{"compound": "strontium zinc phosphide (SrZn5P4)", "space_group": "P-3m1, trigonal", "method": "HSE06", "remark": "doubtful: it includes the strain energy of another functional's geometry", "E_form [eV per atom]": -0.44}
{"compound": "gallium indium arsenide (GaInAs2)", "space_group": "Pmc2_1, orthorhombic", "method": "GW (G0W0 from r²SCAN)", "calculated minimum direct energy gap [eV]": 0.705, "lab value": "Ga0.5In0.5As (alloy, F-43m): band gap = 0.72 eV (polycrystal, 300 K, direct, n = 5e16 to 2.5e18 cm-3, photoconductivity)"}
{"compound": "TlZnN3O6", "space_group": "R3, rhombohedral", "system": "on the lattice of CdTlN3O6", "method": "DD-RSH-CAM", "calculated minimum direct energy gap [eV]": 6.240}
{"compound": "W-Pt compound WPt3", "space_group": "R-3m, rhombohedral", "method": "PBEsol", "average volume per atom [Å^3/atom]": 15.1}
{"compound": "PdRh3Ni4As2P2", "space_group": "P1", "method": "r²SCAN", "average DOS within approximately ±0.4 eV of the Fermi level [states/eV per atom]": 0.351, "relative energy vs. I4mm ordering [meV per atom]": -1.750}
{"compound": "CrTl2FCl3", "space_group": "Immm, orthorhombic", "method": "HSE06", "E_form [eV per atom]": -1.53}
{"compound": "WAu3", "space_group": "Pmmn", "method": "PET-OMat-S (machine-learned potential)", "Hill-averaged shear modulus GH [GPa]": 44.71, "Hill-averaged Young's modulus [GPa]": 123.5, "isotropic Poisson ratio (VRH)": 0.381, "longitudinal wave speed cL in a polycrystal [km s⁻¹]": 3.536, "vt (polycrystal) [km s⁻¹]": 1.551, "θD^el [K]": 201.6}
{"compound": "ZrVS2Se2", "space_group": "C2/m, monoclinic", "method": "r²SCAN+D3(BJ)", "ρ [g/cm^3]": 4.612, "mean nearest-neighbour distance [Å]": 2.480, "lattice parameter a [Å]": 13.32, "lattice constant b [Å]": 3.536, "cell length c [Å]": 6.121, "cell angle beta (conventional cell) [°]": 114.5}
{"compound": "ZnHg4SeTe4", "space_group": "R3m, rhombohedral", "system": "-1% uniaxial strain along [0001]", "method": "Stillinger-Weber (force field)", "strain energy Es [meV per atom]": 0.492, "σ (uniaxial, tension positive) [GPa]": -0.501}
{"compound": "W-Ni compound WNi7", "space_group": "Fm-3m, cubic", "system": "+0.8% uniaxial strain along [111]", "method": "HSE06", "remark": "doubtful", "magnetization M [Bohr magnetons per atom]": 0.15}
{"compound": "Ac2SiBr2", "space_group": "P-3m1, trigonal", "method": "SevenNet-0+D3(BJ) (machine-learned potential)", "remark": "without LO-TO splitting", "highest optical phonon frequency at Γ [cm⁻¹]": 240}
{"compound": "C6H9NO4S", "space_group": "P21/c", "system": "at 2 GPa", "method": "HSE06+D3", "longest C–X distance (X = first-shell neighbor) [Å]": 1.394, "(V − V0)/V0 [%]": -7.684}
{"compound": "silver nickel fluoride (Ag3Ni2F7)", "space_group": "I4/mmm, tetragonal", "system": "at 16 GPa", "method": "PBEsol", "remark": "doubtful: two programs disagree under PBEsol", "average DOS within approximately ±0.4 eV of the Fermi level [states/eV per atom]": 0.127, "electron spin polarization in an energy window around EF [%]": -2.14}
{"compound": "V3MnO8", "space_group": "Cm", "method": "PBEsol", "E_form [eV per atom]": -2.26}
{"compound": "NiAs-type AlAs", "space_group": "P63/mmc", "system": "-1% biaxial strain in the (0001) plane", "method": "r²SCAN+D3(BJ)", "average DOS within approximately ±0.2 eV of the Fermi level [states/eV per atom]": 0.170, "average Fermi velocity [10⁵ m/s]": 6.663, "strain energy Es [meV per atom]": 1.841, "mean in-plane stress (negative in compression) [GPa]": -1.697}
{"compound": "simple cubic Sb", "method": "PBEsol", "calculated E_gap [eV]": 0.00, "lab value": "Sb (amorphous): band gap = 0.1 eV"}
{"compound": "vanadium platinum nitride (V3PtN)", "space_group": "Pm-3m, cubic", "method": "RPA@r²SCAN", "remark": "doubtful: it includes the strain energy of another functional's geometry", "E_form [eV per atom]": -0.83}
{"compound": "PrSCl", "space_group": "P4/nmm", "system": "+2.4% shear strain between [110] and [001]", "method": "HSE06", "maximum spin magnetic moment on a single atom [μB]": 1.906}
{"compound": "Sn3S4Se2", "system": "sheet", "method": "HSE06@PBE", "calculated minimum direct energy gap [eV]": 1.680}
{"compound": "RhAsS", "space_group": "Pmn2_1, orthorhombic", "method": "BEEF-vdW", "average volume per atom [Å^3/atom]": 17.4}
{"compound": "yttrium scandium aluminum nitride (Y2ScAlN4)", "space_group": "C2/m, monoclinic", "method": "mTASK", "direction-averaged hole mass mh (harmonic mean) [m₀]": 0.434}
{"compound": "yttrium tin telluride (Y2SnTe4)", "space_group": "Cm, monoclinic", "method": "PBEsol", "direction-averaged hole mass mh (harmonic mean) [m₀]": 0.956}
{"compound": "PtVSe2Te2", "system": "isolated sheet", "method": "r²SCAN", "average DOS within approximately ±0.2 eV of the Fermi level [states/eV per atom]": 0.279, "electron spin polarization in an energy window around EF [%]": 32.30, "maximum spin magnetic moment on a single atom [μB]": 1.392}
{"compound": "SrSbAsO6", "space_group": "P-31m, trigonal", "method": "LDA", "remark": "doubtful", "direction-averaged hole mass mh (harmonic mean) [m₀]": 3.972}
{"compound": "ruthenium antimonide (RuSb4)", "space_group": "C222_1, orthorhombic", "method": "PBEsol", "θD^el [K]": 286.1}
{"compound": "lithium osmium chloride (LiOsCl6)", "space_group": "R-3, rhombohedral", "method": "HSE06", "mean nearest-neighbour distance [Å]": 2.344, "lattice parameter a [Å]": 6.258, "cell length c [Å]": 16.88, "average distance from the Cl site to its 2 nearest neighbors [Å]": 2.472}
{"compound": "Zn5SnSe5Te", "space_group": "P3m1, trigonal", "method": "r²SCAN", "E_form [eV per atom]": -0.52}
{"compound": "Zr2Hf2Se7Te", "space_group": "Pm, monoclinic", "method": "LDA", "remark": "doubtful: it includes the strain energy of another functional's geometry", "E_form [eV per atom]": -1.26}
{"compound": "europium nickel antimonide (EuNi2Sb2)", "space_group": "I4/mmm, tetragonal", "method": "PBEsol", "E_form [eV per atom]": -0.60}
{"compound": "SnGe4Pb7", "space_group": "P3m1", "method": "HSE12", "calculated E_gap [eV]": 0.00}
{"compound": "C8H26Al2N4", "space_group": "P-1", "system": "at 1.5 GPa", "method": "r²SCAN+D4", "direction-averaged hole mass mh (harmonic mean) [m₀]": 3.006}
{"compound": "1T-TaTe2", "space_group": "P-3m1, trigonal", "method": "OFR2", "average DOS within approximately ±0.2 eV of the Fermi level [states/eV per atom]": 0.612, "average Fermi velocity [10⁵ m/s]": 4.871}